Simulation summary

Crystal, Space group, System, Functional, Remark, Result
α-quartz SiO₂, -, "Al–Cu defect pair (Al_Si–Cuᵢ), charge +1, spin 1/2, about C1 symmetry, nucleus: O with 1 Si at 1.64 Å, 1 Al at 1.81 Å and 1 Cu at 1.86 Å, 1.86 Å from the atom with the most spin", hybrid DFT (HSE06), -, "isotropic ¹⁷O hyperfine constant A_iso -31.6 MHz; axial component of the ¹⁷O hyperfine tensor, (A∥ − A_iso)/2 -14.0 MHz; CQ(¹⁷O) 4.76 MHz; quadrupolar asymmetry parameter ηQ 0.40; integrated spin magnetization in the atom's Voronoi volume 0.074 electrons; spin-up minus spin-down s occupation in the atom's PAW sphere 0.004 electrons"
OH-terminated amorphous HfO₂ (6.7 OH nm⁻²), -, "reaction HfCl4 → HfCl3* + Cl* at a full inhibitor layer of aniline (bound by aniline + OH* → C6H6N* + H2O; 4.2 per nm²), 1.19 nm² periodic slab model", rev-vdW-DF2//r²SCAN+rVV10, not checked against measurements; one patch of a glass that a learned potential made; other bonds change too, energy change of reaction from isolated reactants to adsorbed products 1.16 eV
an isolated pair of neutral Ru and Cd atoms, -, "lowest electronic state found, relative to the separate atoms", scalar-relativistic Hartree-Fock, not checked against measurements, interatomic potential energy U(r) at r = 1.4 Å 46.74 eV; interatomic potential energy U(r) at r = 1.5 Å 32.47 eV; interatomic potential energy U(r) at r = 1.6 Å 22.50 eV; interatomic potential energy U(r) at r = 1.8 Å 10.65 eV; interatomic potential energy U(r) at r = 2 Å 4.841 eV; interatomic potential energy U(r) at r = 2.2 Å 2.156 eV
reaction N2H4* → 2 NH2* on Ru(0001) precovered with 1.3 (EtCp) per nm², -, periodic surface cell of 1.59 square nanometres, rev-vdW-DF2, this method missed its lab check on clean surfaces' barriers; any barrier to entering the layer is left out, "apparent activation barrier, referenced to the gas-phase reactant -1.13 eV"
a (100) superlattice of rutile TiO2 and GeO2, -, "1 and 3 cation planes in turn, stress-free", r²SCAN+rVV10, not checked against measurements, "formation energy ΔEf with respect to 0.25 TiO₂ + 0.75 GeO₂, both in the rutile structure 12.1 meV per formula unit"
Si2H6 adsorbed on Mo(110) precovered with 8.9 Cl per nm², -, 1.12 nm² cell, rev-vdW-DF2, an adsorbed state may be short-lived, largest Si-H bond length inside the adsorbate 1.50 Å; intra-adsorbate Si–Si bond length 2.35 Å
Al–N bond cleavage in Al(OH)₂(H₂O)-NHAl(OH)₂(H₂O) (a cluster model of AlN) by HF₂⁻ in aqueous solution, -, "plus 3 explicit H2O, etchant conc. 1 M, route beginning with attachment of the incoming group to the metal", ωB97M-V/C-PCM//B3LYP-D4, "this method missed its lab check; the change with temperature is unreliable; the metal has fewer neighbors than in many solids, so may react far more easily than its film; the metal may hold too few waters; ωB97M-V's barriers on metals are below measured ones; forms with a further bridge, which can be much lower, were left out", log10(k_Eyring/s⁻¹) per bond at 80 °C with 1 mol/L etchant 5.5
clean tungsten (110) surface, -, "reaction AlMe2(OiPr) → AlMe(OiPr)* + Me* (AlMe2(OiPr) = isopropoxodimethylaluminium) at a full inhibitor layer of butanethiol (bound by BuSH → C4H9* + S* + ½ H2; 2.7 per nm²), 1.48 nm² periodic slab model", rev-vdW-DF2//r²SCAN+rVV10, "not checked against measurements; the inhibitors move aside, over an unknown barrier", energy change of reaction from isolated reactants to adsorbed products -0.74 eV
interstitial H at the coincidence interface of B20 CoSi(001) with Ti(0001), -, "1 solute per 1.15 nm², 6:15 surface unit cell match, twist angle 0°, Ti strain 3.4% and -0.5%", DFT-PBEsol, "not checked against measurements; an idealized interface, with no sites tried inside the Ti; the partner has distorted; the interface was relaxed in a higher electronic state", most negative segregation energy from an interstitial site in bulk CoSi (negative if segregation is favoured) -1.48 eV
"process GeH₃(NiPr₂)(g) + e⁻ → GeH₃(g) + NiPr₂⁺(g, rearranged) + 2e⁻", -, -, PBE0-D3(BJ)//ωB97X-D3(BJ), not checked against measurements, thermodynamic threshold (T = 0 K) 7.95 eV
"Pbca HfO₂ doped with Mo on 6.25% of cation sites, charge-compensated by vacancies on 3.12% of cation sites", -, "zero external stress, random alloy modelled by one Hf₂₉Mo₂O₆₄ SQS", HSE06 on r²SCAN+rVV10 geometries, not checked against measurements, computed electronic band gap (counting any defect levels) 3.18 eV
4H-SiC, "P6₃mc, #186", "Cl–F defect pair (Cl_C–Fᵢ), ground-state structure at each charge state q", hybrid DFT (HSE06), not checked against measurements, "change in charged-state formation energy at EF = VBM, q = +2, hydrostatic ΔV/V = -1.5% 384 meV; change in charged-state formation energy at EF = VBM, q = +2, hydrostatic ΔV/V = +1.5% -374 meV; change in defect formation energy at -2% biaxial strain in the (001) plane for charge state +2, with the Fermi level at the VBM 1085 meV; change in defect formation energy at +2% biaxial strain in the (001) plane for charge state +2, with the Fermi level at the VBM -749 meV; formation energy at -1% strain under [100] uniaxial stress relative to the unstrained crystal, charge state +2, energetically most favourable orientation, Fermi level at the valence band maximum 280 meV; formation energy at +1% strain under [100] uniaxial stress relative to the unstrained crystal, charge state +2, energetically most favourable orientation, Fermi level at the valence band maximum -139 meV"